DFT results

Calculations on hexagonal Pd2Ge with r²SCAN yield a unit-cell edge length a of 6.675 Å and a c lattice constant of 3.508 Å. As measured, Pd2Ge (P-62m) has a = 6.67 Å (C22).

Calculations on the (001) surface of Ca3InN3 (Cmcm) (5.0 Å film) with HSE06 yield a surface energy γ of 0.6 J/m2.

Calculations on the As_P^0 defect (site 2 of 4) in trigonal GaIn5P4As2 (P3m1, #156) (36-atom cell, from the pure elements) with PBEsol yield a ΔEf of 0.1 eV.

With HSE06, we obtain for the Nb_Al defect in cubic titanium trialuminide (1 in 24) a density of electronic states g(E) within roughly 0.4 eV on either side of the Fermi level of 0.391 states/eV per atom.

Calculations on the (100) surface of Sr3AsBi (Pmmn) (7.2 Å film) with r2SCAN+SOC yield an electron affinity χ of 3.5 eV.

With HSE06, we obtain for rhombohedral lithium silver bismuth chloride (LiAg2BiCl6) (R3, #146) a calculated width of the largest electronic gap close to EF of 4.192 eV and a calculated energy of the lowest unoccupied state relative to the highest occupied state of 4.192 eV.

Calculations on rhombohedral ordered Mg0.4Zn0.6S0.6Te0.4 (11-20) (R3m, #160) (6.1 Å film) with WC yield a calculated VBM–CBM gap of 2.5 eV.

Calculations on the Sn_Ag^0 defect (site 1 of 6) in tetragonal Ag-In-Sn compound Ag15InSn4 (P4/mmm, #123) (40-atom cell, from the pure elements) with BEEF-vdW (remark: doubtful: it includes the strain energy of another functional's geometry) yield a ΔEf of 0.6 eV.